Simulation summary

Q: What does PBE+U give for α-Gd2NCl3?
A: The volume is 23.1 A^3/atom.

Q: What does PBE give for a sheet of Al2InGaTeSe3?
A: The calculated band gap is 1.89 eV.

Task: estimate the PBEsol result for orthorhombic AlScYN3 in Amm2, No. 38 (at p = 8 GPa).
Answer: calculated band gap 0.27 eV

Task: estimate the PBE result for ScNbMo2Fe2 in Imm2 (-1% uniaxial strain along [010]).
Answer: density of states N(E) averaged over approximately E_F ± 0.2 eV 1.108 states/eV per atom, ΔE vs. the undeformed cell 1.265 meV atom⁻¹ and uniaxial stress σ (positive in tension) -2.310 GPa

Q: What does MACE-MPA-0 (machine-learned potential) give for Ba3Sn2 in P43212 (-0.5% uniaxial strain along [001])?
A: The volume is 39.8 A^3/atom.

Task: estimate the PBE0@PBE result for Y2O3 in R-3c.
Answer: calculated minimum direct energy gap 7.064 eV
Experiment gives Y2O3 (Ia-3) a band gap of 5.6 eV (approximate).

Task: estimate the r2SCAN+rVV10 result for trigonal Ge5C7 in P3m1, No. 156 (at p = 4 GPa).
Answer: density of states N(E) averaged over approximately E_F ± 0.4 eV 0.138 states/eV per atom

Task: estimate the optB88-vdW result for Si2GeSn in P-6m2 (+2.4% biaxial strain in the (0001) plane, other dimensions held).
Answer: calculated band gap 0.00 eV

Q: What does PBE give for GeSi2 in P-3m1?
A: The volume is 21.5 A^3/atom.

Q: What does rVV10 give for trigonal GeSc3SbS7 in P3m1, No. 156?
A: The hole eff. mass (directional harmonic avg.) is 1.700 m_0.

Task: estimate the PBEsol result for AgO in P42/mmc (-1.6% biaxial strain in the (001) plane).
Answer: length of lattice vector a 3.175 angstrom, unit-cell parameter c 5.572 angstrom, volumetric mass density 7.324 g/cm^3, mean distance to the closest neighbouring atom 2.112 angstrom, shortest O–neighbor distance in the first coordination shell 2.112 angstrom and maximum first-shell bond length around oxygen 2.112 angstrom
Measurements on unstrained AgO (P21/c) find a density of 7.5 g/cm³ (298 K).

Task: estimate the HSEsol result for La4N3F3 in P2/m (-1.5% biaxial strain in the (001) plane).
Answer: calculated minimum direct energy gap 1.973 eV